First-principles data

Compound & Space group & Functional & Remark & Energy of mixing from Al5As4Sb and Al5P4Sb in the Imm2 structure [meV/atom] \\
\hline
Al5AsP3Sb & Cm & PBEsol+D3 & doubtful: it includes the strain energy of another functional's geometry & 1.947 \\